First-principles data

| Crystal | Case | Functional | Remark | Core-level O 1s binding energy (from the vacuum level of the adsorbate-free surface, calibrated to one measured line) [eV] | Core-level O 1s binding-energy shift (relative to the substrate's own line) [eV] |
|---|---|---|---|---|---|
| bare (110)-oriented surface of rutile-structured TiO2 | surface O atom (bonded to H and 2 Ti; level with the adsorbate-free surface's top heavy atom) beside reacted acetylacetone (enol) (split into C5H7O2 (on Ti) and H (on O)), adsorption density 0.87 nm⁻² | PBEsol ΔSCF on r²SCAN+rVV10 geometries | other products may be lower | 537.22 | 1.10 |
| clean (-111)-oriented monoclinic HfO2 surface | O atom (bonded to C, and to Hf of the surface; O-C 1.27 Å, O-surface Hf 2.17 Å) of intact adsorbed W(CO)6, adsorption density 0.76 nm⁻² | PBEsol ΔSCF on r²SCAN+rVV10 geometries | its lab check passed, but had no case like this | 536.58 | 0.92 |